Compound, Space group, System, Theory, Remark, Result, experiment
Ag2 Al1 Cu1, "Pmm2, orthorhombic", -, DFT (PBEsol), -, lowest zone-center optical phonon frequency (negative if imaginary) 80.17 cm-1, -
Pb3C2Ge, I-4m2, -, PET-OMAD-S (machine-learned potential), -, lowest zone-center optical phonon frequency (negative if imaginary) 44.31 cm-1, -
orthorhombic BaTiO₃, -, -, rigid-ion Morse (force field), doubtful, lowest zone-center optical phonon frequency (negative if imaginary) 191.8 cm-1, -
CuAu-ordered InGaP2, P-4m2, +1.5% uniaxial strain along [110], PET-OMat-S (machine-learned potential), -, lowest zone-center optical phonon frequency (negative if imaginary) 76.11 cm-1, -
hcp Co, -, -, DFT (PBE), -, lowest zone-center optical phonon frequency (negative if imaginary) 150.8 cm-1, -
CoAgSi2, Pmc21, -, MACE-MPA-0 (machine-learned potential), doubtful: it relaxed to a cell whose proportions differ from the given one's by over 8%, lowest zone-center optical phonon frequency (negative if imaginary) 72.19 cm-1, -
cubic Laves phase Au₂Pb, -, +1.6% (001) biaxial strain, r2SCAN meta-GGA, -, lowest zone-center optical phonon frequency (negative if imaginary) -27.93 cm-1, -
Hf1 O6 Pb1 Sr2, "C2/m, monoclinic", -, MACE-MPA-0 (machine-learned potential), -, lowest zone-center optical phonon frequency (negative if imaginary) 69.72 cm-1, -
anatase TiO₂, -, -1% (001) biaxial strain, r²SCAN+D3(BJ), -, lowest zone-center optical phonon frequency (negative if imaginary) 158.2 cm-1; average high-frequency dielectric constant 5.974; orientationally averaged refractive index in the long-wavelength limit 2.444; linear birefringence (e-ray index minus o-ray index) -0.103, "unstrained TiO2 (anatase, I41/amd): electronic permittivity = 6.25 (at 600 nm), refractive index = 2.554 (at 589 nm), size of the birefringence = 0.07 (single crystal, at 589 nm)"
CaC2-type LaC₂, -, -, WC, -, lowest zone-center optical phonon frequency (negative if imaginary) 296.8 cm-1, -
Pd1 S4 Zr1, "P2/m, monoclinic", +1.2% (100) biaxial strain, r²SCAN+rVV10, -, lowest zone-center optical phonon frequency (negative if imaginary) -71.38 cm-1, -
hexagonal diamond Sn, "P6₃/mmc, hexagonal", "(112̄0)-plane biaxial strain: -3%, cell clamped out of plane", PET-OMat-S (machine-learned potential), -, lowest zone-center optical phonon frequency (negative if imaginary) 23.07 cm-1, -
Ce1 Hf1 N2, "P4/mmm, tetragonal", -, PET-OMat-S (machine-learned potential), -, lowest zone-center optical phonon frequency (negative if imaginary) 141.5 cm-1, -
Al4 As2 N1 P1, "Cm, monoclinic", -, PET-OMat-S (machine-learned potential), -, lowest zone-center optical phonon frequency (negative if imaginary) 75.64 cm-1, -
As1 B1 In1 P1, "Pmm2, orthorhombic", -, DFT (PBEsol), -, lowest zone-center optical phonon frequency (negative if imaginary) 77.59 cm-1, -
LiAlSe2, R3m, -, DFT (PBE), -, lowest zone-center optical phonon frequency (negative if imaginary) 58.08 cm-1, -